Calculated properties

| Crystal | System | Functional | Result |
|---|---|---|---|
| clean strained Si(001)-(2×1), ε$_∥$ = +1.5% | reaction SiHCl3(g) → SiHCl2* + Cl* (dissociative adsorption; the two halves go to the two atoms of one dimer) at whichever two nearby dimer atoms give the lowest path (bare Si and bare Si), A = 2.44 nm² per surface cell | r²SCAN+rVV10 | difference in zero-point energy between the transition state and the adsorbed state -0.01 eV; zero-point correction to E$_{TS}$, with the separated reactants as the zero of energy 0.00 eV; change in zero-point energy on adsorption, before reaction 0.01 eV; zero-point vibrational contribution to the energy of reaction, with the separated reactants as the zero of energy and the product as the final state 0.03 eV |
| hydroxylated α-cristobalite SiO$_2$(101) with 4.9 single silanols per nm² | reaction O-H* + NiCp2 → O-Ni(C5H5)* + CpH (first ligand exchange), A = 1.63 nm² per surface cell | r²SCAN+rVV10 | difference in zero-point energy between the transition state and the adsorbed state -0.14 eV; zero-point correction to E$_{TS}$, with the separated reactants as the zero of energy -0.14 eV; change in zero-point energy on adsorption, before reaction 0.01 eV; change in the reaction energy on including ZPE, for separated reactants going to separated products -0.03 eV |